DFT results

ZnBe₃Se₄ [C2] by HSE06 -> computed least direct gap 3.56 eV